Calculated properties

[DFT-PBEsol] Ta5Ru6Cu (Immm): lowest optical-branch frequency at the BZ center (negative for an imaginary mode) = 73.20 cm-1
[DFT-PBEsol] CoNi3 (R-3m): lowest optical-branch frequency at the BZ center (negative for an imaginary mode) = 111.8 cm-1
[DFT-PBEsol] Mg2YNi (Cmcm): lowest optical-branch frequency at the BZ center (negative for an imaginary mode) = 88.48 cm-1
[PET-OMAD-S (machine-learned potential)] Ag8Al (I4/mmm): lowest optical-branch frequency at the BZ center (negative for an imaginary mode) = 88.37 cm-1
[DFT-PBEsol] CsRhSe2 (R3m): lowest optical-branch frequency at the BZ center (negative for an imaginary mode) = 64.38 cm-1
[PET-OMat-S+D3(BJ) (machine-learned potential)] WMo4Se10 (Cm): lowest optical-branch frequency at the BZ center (negative for an imaginary mode) = 52.81 cm-1
[DFT-PBEsol] Sc3HfCu2 (P4/mmm): lowest optical-branch frequency at the BZ center (negative for an imaginary mode) = 80.78 cm-1
[PET-MAD-S 1.6 (machine-learned potential)] Nb4SbSe8 (F-43m): lowest optical-branch frequency at the BZ center (negative for an imaginary mode) = 27.70 cm-1
[DFT-PBEsol] MgRuO4 (P2/c): lowest optical-branch frequency at the BZ center (negative for an imaginary mode) = 132.5 cm-1
[BEEF-vdW] B2NP (P-4m2): lowest optical-branch frequency at the BZ center (negative for an imaginary mode) = 261.4 cm-1
[DFT-PBEsol] V11Cr (Cmmm): lowest optical-branch frequency at the BZ center (negative for an imaginary mode) = 149.2 cm-1
[DFT-PBEsol] YAgCu (I4mm): lowest optical-branch frequency at the BZ center (negative for an imaginary mode) = 118.8 cm-1